tetragonal Y4AuZn in P4/mmm, tetragonal / WC / computed band gap: 0.00 eV
Al3PAsSb in P3m1 / DFT (PBEsol) / computed band gap: 0.43 eV
tetragonal LiBiOSe in P4/nmm, tetragonal, (001) plane strained biaxially by -2.25% / MS1 / computed band gap: 1.72 eV
monoclinic ordered LiGaSe1.5Te0.5 in C2, monoclinic, (010) plane strained biaxially by -2% / optB88-vdW / computed band gap: 1.96 eV
orthorhombic GeS in Pnma, +1.6% uniaxial strain along [001], other dimensions held / r2SCANh / computed band gap: 1.86 eV; vs expt.: unstrained GeS (Pnma): band gap 1.65 eV
full-Heusler Ba2AuSb / vdW-DF3-opt1 / computed band gap: 0.60 eV
rhombohedral LaFeO3, at p = 7.5 GPa / hybrid DFT (HSE06) (remark: doubtful) / computed band gap: 1.59 eV
stannite Ag2ZnSnS4 / hybrid DFT (HSE06) / computed band gap: 1.40 eV
NaSrInF6 in P312, at 10 GPa / hybrid DFT (HSE06) / computed band gap: 8.02 eV
rhombohedral Sc4In3N7 in R3m, rhombohedral, ε_[0001] = -1.5%, uniaxial / BEEF-vdW / computed band gap: 0.97 eV
monoclinic Lu2Se3 in P21/m, monoclinic / HSE12 / computed band gap: 1.82 eV
Ag2Sc2SSe3 in C2 / DFT (PBEsol) / computed band gap: 1.52 eV
zinc-blende CdTe in F-43m, cubic, (111) plane strained biaxially by -1% / LC-ωPBE / computed band gap: 6.04 eV; vs expt.: unstrained CdTe (zincblende, F-43m): band gap 1.56 eV (300 K)
tetragonal BaMg4Sn2Si in P4/mmm, tetragonal / DFT-LDA / computed band gap: 0.00 eV
orthorhombic Ta2O5 in Cmmm, orthorhombic, biaxially strained by +3.6% in the (100) plane, cell otherwise fixed / hybrid DFT (HSE06) / computed band gap: 3.50 eV; vs expt.: unstrained Ta2O5 (phase not stated): band gap 4.0 eV (approximate)
orthorhombic Au2ZnSiS4 in Pmn21, orthorhombic, (001) plane strained biaxially by -1.2% / r2SCAN+rVV10 / computed band gap: 1.75 eV
tetragonal FeTaO4 in I-4m2, tetragonal, biaxially strained by -3.6% in the (001) plane, cell otherwise fixed / DFT (r2SCAN) / computed band gap: 1.70 eV
monoclinic ordered InTe0.5Se0.5 in Cm, monoclinic / vdW-DF3-opt2 (remark: doubtful: the gap is so narrow that the bands may be crossed or inverted) / computed band gap: 0.11 eV
hexagonal Ni3In2Sn in P6/mmm, hexagonal / HISS / computed band gap: 0.00 eV
rhombohedral AgCu5 in R32, rhombohedral, keeping the RhCu5 lattice / r2SCAN+SOC / computed band gap: 0.00 eV
trigonal TaSi3C4 in P3m1, trigonal / hybrid DFT (HSE06) / computed band gap: 0.00 eV
trigonal Al6PSb5 in P3m1, trigonal / hybrid DFT (HSE06) / computed band gap: 0.76 eV
orthorhombic ZrNb2 in Cmcm, orthorhombic / hybrid DFT (HSE06) / computed band gap: 0.00 eV
CsYIn2Br5Cl in P1 / HISS / computed band gap: 4.24 eV